Formula  System  Method  Remark  Result
hexagonal gallium nitride  (Ca_Ga + V_Ga) complex, M_tot = 2 μ_B at q = +2, M_tot = 1 μ_B at q = +1  HISS + one-dimensional multiphonon theory with HSE06 coupling  the same atoms are lower as another defect; such values missed their lab check badly, and real capture can be far faster  hole capture cross section by direct multiphonon emission at 300 K for the defect in charge state +1 4.7e-17 cm²
rutile titanium dioxide  Ru_Ti defect, M_tot = 2 μ_B at q = 0, M_tot = 1 μ_B at q = -1  DD-r2SCAN + one-dimensional multiphonon theory with HSE06 coupling  depends on the cell's size; from an extrapolated curve; such values missed their lab check badly, and real capture can be far faster  direct nonradiative multiphonon electron capture cross section at T = 300 K, initial charge state 0 2.7e-17 cm²